BaZnNF (space group P4/nmm, tetragonal) / HSE06@PBE / calculated bandgap: 2.56 eV
ScInN2 (space group R-3m) / HSEsol / calculated bandgap: 3.01 eV
Si6GeCSn4 (space group P-4m2), 1 + 1 superlattice / PBE+D2 / calculated bandgap: 0.00 eV
CuAu-ordered Ga0.5In0.5Sb / DFT-PBEsol / calculated bandgap: 0.00 eV [observed: Ga0.5In0.5Sb (alloy, F-43m): band gap = 0.34 eV]
Ir2Pd3 (space group Immm, orthorhombic) / DFT-PBE / calculated bandgap: 0.00 eV
ordered Mg0.5Cd0.25Zn0.25Se (space group C2/m, monoclinic) / hybrid DFT (HSE06) / calculated bandgap: 1.34 eV
ordered GaP0.5As0.25Sb0.25 (space group I-4, tetragonal) / DFT (r2SCAN) / calculated bandgap: 1.13 eV
BiSbSe3, 2D form / hybrid DFT (HSE06) / calculated bandgap: 1.18 eV
TiSnO4 (space group P-421m, tetragonal), 2:2 superlattice / DFT-PBEsol / calculated bandgap: 1.71 eV
HgAs2 (space group I4122, tetragonal) / HSE03 / calculated bandgap: 0.00 eV
In2AlNSb2 (space group I-4m2, tetragonal) / DFT-PBEsol / calculated bandgap: 0.00 eV
Ti2TaVMo2 (space group Pmma), 2 + 2 superlattice / WC / calculated bandgap: 0.00 eV